First-principles data

Calculations on AcMgSnBr (space group R-3m) with HSE06 yield a calculated minimum direct band gap of 1.40 eV, a calculated band gap in the presence of spin-orbit coupling of 0.89 eV and a calculated lowest direct bandgap including spin-orbit interaction of 1.37 eV. Calculations on triclinic NiP4O11 (space group P-1) with r2SCAN+U yield a calculated minimum direct band gap of 4.79 eV. With HSE06, we obtain for triclinic MnGa2Te3S (space group P1) a calculated minimum direct band gap of 2.36 eV and a calculated band gap in the presence of spin-orbit coupling of 1.96 eV. With HSE06, we obtain for monoclinic Eu2Ta2O7Cl2 (space group C2/m) a calculated minimum direct band gap of 2.77 eV.